Task: estimate the PBEsol result for Si: the Si(001) surface with 1 B, 1 P, 1 Si and 1 H added, structure 27b9e0.
Answer: energy relative to the starting structure -2.67 eV

Task: estimate the PBEsol result for Ru: the Ru(0001) surface with 3 N and 3 H added, and 1 Ru removed, structure c7ea86.
Answer: energy relative to the starting structure -0.26 eV

Q: What does PBEsol give for HfO2: polar orthorhombic HfO2 with 1 C and 1 Zr added, and 1 Hf and 2 O removed, in charge state +2, structure 65565a?
A: The energy relative to the starting structure is -0.07 eV.

Q: What does r2SCAN meta-GGA give for C: diamond with 1 Si added and 2 C removed, structure d29ce4?
A: The energy relative to the starting structure is -4.58 eV.

Task: estimate the PBEsol result for GaAs: GaAs with 3 As added, in charge state −1, structure ff7043.
Answer: energy relative to the starting structure -0.26 eV

Task: estimate the r2SCAN meta-GGA result for SiO2: α-quartz with 1 C and 2 H added, in charge state +2, structure 613c51.
Answer: energy relative to the starting structure -4.60 eV

Task: estimate the PBEsol result for Al2O3: α-Al2O3 with 1 Cl and 1 N added, and 3 O removed, structure d8ab6c.
Answer: energy relative to the starting structure 0.15 eV

Task: estimate the PBEsol result for GaN: the GaN(10−10) surface with 1 Mg and 1 O added, structure 563e2b.
Answer: energy relative to the starting structure -0.27 eV

Q: What does PBEsol give for SiC: 4H-SiC with 2 C, 1 F and 1 N added, in charge state +1, structure 5242e1?
A: The energy relative to the starting structure is -1.21 eV.